Computed values

Formula, Symmetry, Case, Method, Remark, Result
4H-carborundum, P6_3mc, "C(Si)–C(i), 4H polytype, charge -1, spin 1/2, on the quasi-cubic site of Si, about Cs symmetry, nucleus: C with 3 C at 1.43 to 1.54 Å, part of the defect and with the most spin", PBEsol on HSE06 geometries, -, A_iso(¹³C) 53.5 MHz; ¹³C anisotropic hyperfine parameter b (A∥ = a + 2b) 49.9 MHz; local spin population from Voronoi analysis 0.470 electrons
C, Fd-3m, "Y on C's site, charge +2, spin 3/2, about C3v symmetry, nucleus: C with 4 C at 1.52 to 1.55 Å, 2.21 Å from the atom with the most spin, mean of 3 alike", HSE06, the ground state is unsure, A_iso(¹³C) 8.80 MHz; ¹³C anisotropic hyperfine parameter b (A∥ = a + 2b) 1.61 MHz; local spin population from Voronoi analysis 0.035 electrons; integrated s spin density inside the atomic PAW sphere 0.004 electrons; p-projected spin magnetization within the atom's PAW sphere 0.020 electrons